Computed values

According to GGA-PBEsol, Sn2Ni2Sr2N (space group C2/m) has a mean atomic volume of 20.8 Å3/atom.
According to LDA, the neutral point defect V_Ga (site 5 of 8) in Ga8Te2Se3S3 (space group P1) (32-atom simulation cell, with respect to the elemental phases) (remark: doubtful: it includes the strain energy of another functional's geometry) has a formation energy of 2.30 eV.
At the HSE level, Si substituting for C (next to 3 Nb and 3 V) in TaNb4VC3 (space group P3m1) (1 in 12) shows a substitution energy E_sub of 2.84 eV.
At the HSE level, Fe5Sb4 (space group Imm2) shows a density of states within about 0.4 eV of the Fermi energy of 0.328 states/eV per atom, a spin polarization near EF of -13.07 % and a largest atomic spin magnetic moment of 3.060 Bohr magnetons.
At the HISS level, the point defect Ag_Si in orthorhombic beryllium silicon nitride (space group Pna2_1) (sublattice concentration 1/8) shows a calculated largest spacing between adjacent energy levels near the Fermi level of 4.055 eV, a calculated energy gap between occupied and unoccupied states of 2.371 eV, a total spin moment per cell of 3 Bohr magnetons and a largest atomic spin magnetic moment of 0.493 Bohr magnetons.
At the r2SCAN+D3(BJ) level, Sn2NbS4Se2 (space group C2/m) shows a mean atomic volume of 23.4 Å3/atom.
At the HSE level, a (11-20) surface slab of TlVF2 (about 10 Å thick, orientation given in the ordered crystal's axes, with aluminum in place of the outermost thallium) shows a largest atomic spin magnetic moment of 2.421 Bohr magnetons.
In experiments on bulk TiSi2 (C49, Cmcm), the band gap is 0 eV (metallic, no gap). According to HSE, the C49 titanium disilicide(110) surface (space group Cmcm) (6.8 Å thick film) has a calculated bandgap of 0.00 eV.
According to GGA-PBEsol, CaBaO2 (space group P4/mmm) has a G_Hill of 48.67 GPa, an E_VRH of 123.6 GPa, a ΔE_mix vs. Fm-3m BaO and Fm-3m CaO of 188.5 meV atom⁻¹, a Poisson's ratio νH in the Hill approximation of 0.270, a polycrystalline longitudinal sound velocity of 5.595 km s⁻¹ and a shear sound speed (polycrystalline) of 3.141 km s⁻¹.
At the r²SCAN level, the copper germanium telluride(010) surface (space group Imm2) (12.6 Å thick film) shows a WF of 4.67 eV.
According to GGA-PBEsol, V6Ta7 (space group R-3m) has a mean atomic volume of 15.7 Å3/atom.
According to HSE, Zn3PtSc3Si2 (space group P31m) has a density of states within about 0.4 eV of the Fermi energy of 0.288 states/eV per atom.
According to HSE12s, the point defect Lu_Nb in bcc columbium (sublattice concentration 1/32) has a density of states within about 0.4 eV of the Fermi energy of 1.206 states/eV per atom.
According to SevenNet-l3i5 (machine-learned potential), lanthanum lutetium oxide (space group P6_3/mmc) has a lowest zone-center optical phonon frequency (negative if imaginary) of 57.04 cm-1.
According to GGA-PBEsol, the PdRuTi4(110) surface (space group P4/mmm) (8.6 Å thick film) has a γ_surf of 2.26 J m-2.
According to r2SCAN+D3(BJ)-ATM, the (001) surface of Nb6Mo5Ru (space group Immm) (13.5 Å film) has a γ_surf of 3.14 J m-2.